DFT results

Q: What does HSE06 on r2SCAN geometries give for an O atom (bonded to 3 In; to 4 In without the defect; 3.08 Å from the defect) at an O vacancy (charge 0; the missing O was bonded to 4 In; nearest metals In at 1.9 Å, In at 2.1 Å, In at 2.3 Å, In at 3.0 Å and Ga at 3.2 Å) in amorphous In-Ga mixed oxide with a molar In-to-Ga ratio of 3:1 (remark: such values missed their lab check; a learned potential made the glass; it may ionize in a larger cell)?
A: The C_Q(¹⁷O) is 4.13 MHz.

Q: What does r2SCAN with semicore states give for an O atom (bonded to 1 In, 1 Ga and 1 Zn at 1.80 to 2.02 Å) in amorphous InGaZnO_x (In/Ga/Zn molar ratio 1/3/6) (defect-free, melt-quenched sample 3) (remark: such values missed their lab check; a learned potential made the glass)?
A: The C_Q(¹⁷O) is 4.17 MHz.

Q: What does LAK on r2SCAN geometries give for an O atom (bonded to 1 In, 2 Ga and 1 Zn at 1.98 to 2.29 Å) in amorphous InGaZnO_x (In/Ga/Zn molar ratio 2/2/1) (defect-free, melt-quenched sample 6) (remark: such values missed their lab check; a learned potential made the glass)?
A: The C_Q(¹⁷O) is -2.39 MHz.

Task: estimate the LAK on r2SCAN geometries result for an O atom (bonded to 2 In and 1 Ga at 1.87 to 2.17 Å) in amorphous InGaZnO_x (In/Ga/Zn molar ratio 3/1/2) (defect-free, melt-quenched sample 4) (remark: such values missed their lab check; a learned potential made the glass).
Answer: C_Q(¹⁷O) 5.12 MHz

Q: What does r2SCAN give for an O atom (bonded to 1 In, 2 Ga and 1 Zn; 3.93 Å from the defect) at an O vacancy holding two H (charge +2; as one H on metal and a hydroxyl; the missing O was bonded to 2 In and 1 Zn; nearest metals In at 2.1 Å, In at 2.1 Å, Zn at 2.6 Å, Zn at 3.6 Å and Zn at 3.6 Å) in low-density a-InGaZnO₄ model with ρ = 5.53 g·cm⁻³ (remark: such values missed their lab check; a learned potential made the glass)?
A: The C_Q(¹⁷O) is 3.92 MHz and the η (EFG) is 0.14.

Task: estimate the LAK on r2SCAN geometries result for an O atom (neighbours Ga at 1.85 Å (which has 4 O), Ga at 1.96 Å (4 O), In at 2.11 Å (6 O); 3.69 Å from the defect) at interstitial H (charge -1; as H on metal; nearest metals Zn at 1.6 Å, Ga at 1.8 Å, In at 3.1 Å, Ga at 3.2 Å and Ga at 3.2 Å) in amorphous In-Ga-Zn oxide (In:Ga:Zn = 1:2:1) (remark: such values missed their lab check; a learned potential made the glass; usually not the lowest form at this charge).
Answer: C_Q(¹⁷O) 4.65 MHz and η (EFG) 0.52

Task: estimate the LAK on r2SCAN geometries result for an O atom (bonded to 2 In and 3 Zn; to 2 In and 2 Zn without the defect; 3.07 Å from the defect) at an O vacancy holding two H (charge 0; as two H on metals; the missing O was bonded to 1 In and 2 Zn; nearest metals Zn at 2.2 Å, In at 2.2 Å, Zn at 2.4 Å, In at 2.9 Å and Zn at 3.2 Å) in amorphous InGaZnO_x (In/Ga/Zn molar ratio 2/1/3) (remark: such values missed their lab check; a learned potential made the glass; the sign means little, as η is near 1).
Answer: C_Q(¹⁷O) -1.93 MHz

Q: What does r2SCAN give for an O atom (bonded to 2 In and 1 Ga; 2.78 Å from the defect) at interstitial H (charge -1; as H on metal; nearest metals Ga at 1.8 Å, In at 1.8 Å, Zn at 2.5 Å, In at 2.8 Å and Ga at 2.8 Å) in amorphous In-Ga-Zn oxide (In:Ga:Zn = 4:2:3) (remark: such values missed their lab check; a learned potential made the glass; usually not the lowest form at this charge)?
A: The C_Q(¹⁷O) is 5.09 MHz and the η (EFG) is 0.68.

Q: What does r2SCAN give for an O atom (bonded to 2 Ga and 1 Zn; to 1 In, 1 Ga and 1 Zn without the defect; 2.31 Å from the defect) at interstitial H (charge -1; as H on metal; nearest metals In at 1.7 Å, Zn at 1.9 Å, Ga at 2.3 Å, Ga at 2.9 Å and In at 3.3 Å) in amorphous In-Ga-Zn oxide (In:Ga:Zn = 1:3:2) (remark: such values missed their lab check; a learned potential made the glass; usually not the lowest form at this charge)?
A: The C_Q(¹⁷O) is 3.44 MHz and the η (EFG) is 0.76.

Task: estimate the LAK on r2SCAN geometries result for an O atom (bonded to 2 In and 2 Zn; 2.66 Å from the defect) at an O vacancy (charge 0; the missing O was bonded to 3 In and 1 Zn; nearest metals In at 1.8 Å, Zn at 1.8 Å, In at 2.2 Å, In at 2.9 Å and Zn at 3.7 Å) in amorphous InGaZnO_x (In/Ga/Zn molar ratio 1/1/2) (remark: such values missed their lab check; a learned potential made the glass).
Answer: C_Q(¹⁷O) -2.94 MHz

Q: What does r2SCAN give for an O atom (bonded to 1 In and 2 Zn; 3.11 Å from the defect) at interstitial H (charge -1; as a hydroxyl; nearest metals Zn at 2.2 Å, Zn at 2.3 Å, In at 2.5 Å, Zn at 2.7 Å and Zn at 2.9 Å) in amorphous InGaZnO_x (In/Ga/Zn molar ratio 1/1/4) (remark: such values missed their lab check; a learned potential made the glass; metals trap two of the electrons, and in HSE06 such forms are almost never as stable as charge +1; includes a lasting rearrangement of the glass)?
A: The C_Q(¹⁷O) is 3.75 MHz and the η (EFG) is 0.39.

Task: estimate the HSE06 on r2SCAN geometries result for an O atom (of a hydroxyl; neighbours Ga at 2.08 Å (which has 5 O), Ga at 2.10 Å (5 O), Ga at 2.14 Å (5 O); H at 0.970 Å; 0.97 Å from the defect) at interstitial H (charge +1; as a hydroxyl; nearest metals Ga at 2.5 Å, Ga at 2.5 Å, Zn at 2.5 Å, Zn at 2.5 Å and Ga at 2.6 Å) in amorphous Ga-Zn mixed oxide with a molar Ga-to-Zn ratio of 5:1 (remark: such values missed their lab check; a learned potential made the glass; includes a lasting rearrangement of the glass).
Answer: C_Q(¹⁷O) -5.59 MHz and η (EFG) 0.10

Q: What does LAK on r2SCAN geometries give for an O atom (bonded to 2 In and 2 Zn; 2.62 Å from the defect) at interstitial H (charge -1; as a hydroxyl; nearest metals Zn at 2.4 Å, Zn at 2.5 Å, Zn at 2.5 Å, Zn at 2.5 Å and Zn at 2.6 Å) in amorphous In-Zn oxide (In:Zn = 1:5) (remark: such values missed their lab check; a learned potential made the glass; it may ionize in a larger cell; metals trap two of the electrons, and in HSE06 such forms are almost never as stable as charge +1)?
A: The C_Q(¹⁷O) is 3.37 MHz.

Task: estimate the LAK on r2SCAN geometries result for an O atom (bonded to 2 In and 2 Ga; 2.75 Å from the defect) at interstitial H (charge +1; as a hydroxyl; nearest metals Ga at 2.4 Å, In at 2.4 Å, Ga at 2.6 Å, Ga at 2.6 Å and In at 2.8 Å) in amorphous In-Ga mixed oxide with a molar In-to-Ga ratio of 2:1 (remark: such values missed their lab check; a learned potential made the glass; includes a lasting rearrangement of the glass).
Answer: C_Q(¹⁷O) -2.00 MHz

Q: What does LAK on r2SCAN geometries give for an O atom (bonded to 1 Ga and 2 Zn; 3.84 Å from the defect) at an O vacancy (charge +2; the missing O was bonded to 4 Zn; nearest metals Zn at 2.3 Å, Zn at 2.7 Å, Zn at 2.8 Å, Zn at 3.4 Å and Zn at 3.7 Å) in amorphous Ga-Zn mixed oxide with a molar Ga-to-Zn ratio of 1:5 (remark: such values missed their lab check; a learned potential made the glass)?
A: The C_Q(¹⁷O) is 5.17 MHz.

Task: estimate the r2SCAN result for an O atom (bonded to 3 Ga; 3.06 Å from the defect) at interstitial H (charge -1; as H on metal; nearest metals Ga at 1.5 Å, Ga at 1.9 Å, Ga at 2.9 Å, Ga at 3.2 Å and Ga at 3.3 Å) in am-Ga₂O₃ (remark: such values missed their lab check; a learned potential made the glass; usually not the lowest form at this charge).
Answer: C_Q(¹⁷O) 5.64 MHz and η (EFG) 0.55

Task: estimate the HSE06 on r2SCAN geometries result for an O atom (bonded to 2 In and 1 Zn at 1.89 to 2.14 Å) in amorphous InGaZnO_x (In/Ga/Zn molar ratio 2/1/1) (defect-free, melt-quenched sample 1) (remark: such values missed their lab check; a learned potential made the glass).
Answer: C_Q(¹⁷O) 4.67 MHz

Q: What does r2SCAN give for an O atom (bonded to 1 In and 3 Zn; 2.05 Å from the defect) at interstitial H (charge +1; as a hydroxyl; nearest metals Zn at 2.4 Å, Zn at 2.5 Å, In at 2.6 Å, In at 2.7 Å and In at 2.9 Å) in amorphous In-Zn mixed oxide with a molar In-to-Zn ratio of 2:1 (remark: such values missed their lab check; a learned potential made the glass)?
A: The C_Q(¹⁷O) is -2.62 MHz and the η (EFG) is 0.08.

Task: estimate the r2SCAN result for an O atom (bonded to 1 In and 2 Ga; 3.94 Å from the defect) at an O vacancy (charge +2; the missing O was bonded to 1 In and 3 Ga; nearest metals In at 2.0 Å, Ga at 2.2 Å, Ga at 2.4 Å, Ga at 2.8 Å and Ga at 3.3 Å) in amorphous In-Ga mixed oxide with a molar In-to-Ga ratio of 1:5 (remark: such values missed their lab check; a learned potential made the glass; includes a lasting rearrangement of the glass).
Answer: C_Q(¹⁷O) 5.05 MHz and η (EFG) 0.21

Task: estimate the r2SCAN result for an O atom (bonded to 3 Ga; 3.95 Å from the defect) at interstitial H (charge -1; as a hydroxyl; nearest metals Ga at 2.3 Å, Ga at 2.4 Å, Ga at 2.5 Å, In at 2.5 Å and In at 2.8 Å) in amorphous InGaZnO_x (In/Ga/Zn molar ratio 2/3/1) (remark: such values missed their lab check; a learned potential made the glass; it may ionize in a larger cell; metals trap two of the electrons, and in HSE06 such forms are almost never as stable as charge +1).
Answer: C_Q(¹⁷O) 4.85 MHz and η (EFG) 0.32

Q: What does LAK on r2SCAN geometries give for an O atom (bonded to 2 In and 2 Zn at 1.98 to 2.29 Å) in amorphous In-Zn mixed oxide with a molar In-to-Zn ratio of 1:3 (defect-free, melt-quenched sample 1) (remark: such values missed their lab check; a learned potential made the glass)?
A: The C_Q(¹⁷O) is 3.02 MHz.